First-principles data

At the r2SCAN+rVV10 level, cubic ordered Cs0.75K0.25Au (Im-3m, No. 229) shows a ρ of 7.24 g/cm3, an energy relative to competing phases of 35 meV/atom and an E_coh per atom of 2.59 eV atom⁻¹.

According to r2SCAN meta-GGA, hexagonal ThIn2 (P6/mmm, No. 191) has a ρ of 9.51 g/cm3, an energy relative to competing phases of 78 meV/atom, an E_coh per atom of 3.98 eV atom⁻¹ and a DOS at E_F of 0.52 per eV per atom.

According to DFT (PBEsol), tetragonal SrBi2Sb (P4/mmm, No. 123) has a ρ of 8.69 g/cm3 and a DOS at E_F of 0.46 per eV per atom.

According to r2SCAN+D4, monoclinic niobium oxide dichloride (C2, No. 5) has a ρ of 3.63 g/cm3 and an energy relative to competing phases of -38 meV/atom.

At the r2SCAN meta-GGA level, BaIn (Cmcm) shows a ρ of 5.74 g/cm3, an energy relative to competing phases of -26 meV/atom, an E_coh per atom of 2.80 eV atom⁻¹ and a DOS at E_F of 0.27 per eV per atom.

According to r2SCAN+rVV10, cubic BaLa3SnSe3 (Pm-3m, No. 221) has a ρ of 5.94 g/cm3, an energy relative to competing phases of 8 meV/atom, an E_coh per atom of 5.28 eV atom⁻¹ and a DOS at E_F of 0.33 per eV per atom.

According to r2SCAN meta-GGA, orthorhombic Mn3BN (Cmcm, No. 63) has a ρ of 6.43 g/cm3, an energy relative to competing phases of 156 meV/atom, an E_coh per atom of 4.53 eV atom⁻¹ and a DOS at E_F of 0.44 per eV per atom.

According to DFT (PBEsol), Li2CaZn (Fm-3m) has a ρ of 2.43 g/cm3 and a DOS at E_F of 0.90 per eV per atom.

At the r2SCAN meta-GGA level, Zr2TiGeO8 (Cmm2) shows a ρ of 5.27 g/cm3, an energy relative to competing phases of 104 meV/atom and an E_coh per atom of 6.62 eV atom⁻¹.

At the r2SCAN meta-GGA level, tetragonal cuprous aluminum tetrachloride (I-4, No. 82) shows a ρ of 2.57 g/cm3 and an energy relative to competing phases of -9 meV/atom.

According to r2SCAN+rVV10, trigonal Zr2CH2 (P-3m1, No. 164) has a ρ of 6.13 g/cm3, an energy relative to competing phases of -125 meV/atom, an E_coh per atom of 5.79 eV atom⁻¹ and a DOS at E_F of 0.13 per eV per atom.

According to r2SCAN meta-GGA, tetragonal SmCo2N2 (I4/mmm, No. 139) (non-spin-polarized) has a ρ of 8.92 g/cm3 and a DOS at E_F of 0.61 per eV per atom.

According to r2SCAN+rVV10, monoclinic ordered BiI0.5Br0.5 (C2/m, No. 12) has a ρ of 6.84 g/cm3, an energy relative to competing phases of 16 meV/atom and an E_coh per atom of 2.43 eV atom⁻¹.

According to vdW-DF-cx, tetragonal ordered Sr0.5Ca0.5CuO2 (I4/mmm, No. 139) has a ρ of 5.36 g/cm3, an energy relative to competing phases of 24 meV/atom and a DOS at E_F of 0.17 per eV per atom.

At the optB88-vdW level, CsSnP (P3m1) shows a ρ of 4.59 g/cm3.

At the r2SCAN meta-GGA level, trigonal CsAsTeO6 (P312, No. 149) shows a ρ of 4.76 g/cm3 and an energy relative to competing phases of -52 meV/atom.